Calculated properties

Ru3Ge (P4/mmm) by r²SCAN -> net spin moment 0.00 μ_B/atom
AlTa2O6 (Cmmm) by r²SCAN -> net spin moment 0.00 μ_B/atom
GaHf4N3 (P6_3/mmc) by r²SCAN -> net spin moment 0.00 μ_B/atom
TiTa3Co2 (Fmm2) by r²SCAN -> net spin moment 0.00 μ_B/atom
LiIrGe4 (I4/mcm) by r²SCAN+rVV10 -> net spin moment 0.00 μ_B/atom
Sr2BiVO6 (Cmc2_1) by r²SCAN -> net spin moment 0.00 μ_B/atom
NiPt3Ga (Cmcm) by r²SCAN -> net spin moment 0.24 μ_B/atom
cubic argentous oxide (Pn-3m) by r²SCAN+rVV10 -> net spin moment 0.00 μ_B/atom
Pd72PtSi23 (P1) by r²SCAN -> net spin moment 0.00 μ_B/atom
LiSbSe2 (C2/c) by r²SCAN+rVV10 -> net spin moment 0.00 μ_B/atom
Sr4RhO6 (R-3c) by r²SCAN (remark: the magnetic order is undecided) -> net spin moment 0.09 μ_B/atom
BaPd2Cd3 (P6/mmm) by r²SCAN+rVV10 -> net spin moment 0.00 μ_B/atom
Sr7Bi16HgO48 (P-31m) by PBEsol -> net spin moment 0.00 μ_B/atom
Zr4TlC3 (P6_3/mmc) by PBEsol -> net spin moment 0.00 μ_B/atom
ErNiIn (P-62m) by r²SCAN+rVV10 (remark: 4f moments left out) -> net spin moment 0.00 μ_B/atom
scandium dioxide (ScO2) (C2/m) by HSE06 -> net spin moment 0.00 μ_B/atom
ScCu5 (F-43m) by r²SCAN -> net spin moment 0.00 μ_B/atom
CdAl2O4 (R3m) by r²SCAN -> net spin moment 0.00 μ_B/atom
Pd3Cu (I4/mmm) by r²SCAN (remark: the magnetic order is undecided) -> net spin moment 0.17 μ_B/atom
SrGaP (Cmcm) by HSE06 -> net spin moment 0.00 μ_B/atom
chalcopyrite zinc silicon diarsenide by r²SCANh -> net spin moment 0.00 μ_B/atom
FeIn3 (P42/mnm) by LDA -> net spin moment 0.00 μ_B/atom
RbTl2In2 (I4/mmm) by r²SCAN+rVV10 -> net spin moment 0.00 μ_B/atom
CaTiTeO6 (P312) by r²SCANh -> net spin moment 0.00 μ_B/atom